Calculated properties

LiHf2ZrSe6 [P-31m]
functional: r²SCAN
magnetization M: 0.00 μB per atom

orthorhombic LaTmP2S2 [#62], (001) surface, against: TiO2
functional: r2SCAN+rVV10
remark: 4f levels left out
VBM depth below vacuum (semi-local functional): 5.35 eV
depth of the conduction band minimum below the vacuum level in semilocal DFT: 4.87 eV

orthorhombic YZr5N8 [#31]
functional: r²SCAN
rigidity modulus: 83 GPa
elastic modulus (E): 216 GPa

Co2NbAl [I4/mmm]
functional: r²SCAN
crystallographic density Dx: 7.53 g cm⁻³
energy above the lowest-energy combination of other phases: 60 meV/atom
cohesive energy per atom: 5.27 eV per atom
DOS(EF): 0.34 per eV per atom

rhombohedral Ba3TaAs3Se [#160]
functional: r2SCAN+rVV10
average volume per atom: 31.9 Å^3/atom

cubic Fe2CoPt [#225]
functional: r²SCAN
crystallographic density Dx: 11.70 g cm⁻³
cohesive energy per atom: 5.10 eV per atom
DOS(EF): 1.019 per eV per atom

tetragonal NbGa2Al [#119]
functional: r2SCAN+rVV10
bulk elastic modulus: 142 GPa

tetragonal TlAg3Zn8Al4Te16 [#115]
functional: HSEsol
magnetization M: 0.00 μB per atom

cubic Rh2FeIn [#225], (331) surface
functional: r²SCAN
work function φ: 4.35 eV

rhombohedral CaHf2Be3 [#166]
functional: r²SCAN
rigidity modulus: 28 GPa
elastic modulus (E): 72 GPa

trigonal BaCa2N2 [#164]
functional: r²SCAN
crystallographic density Dx: 4.07 g cm⁻³
energy above the lowest-energy combination of other phases: 80 meV/atom
cohesive energy per atom: 3.92 eV per atom

rhombohedral NiBO3 [#148]
functional: r²SCAN
computed minimum direct band gap: 0.75 eV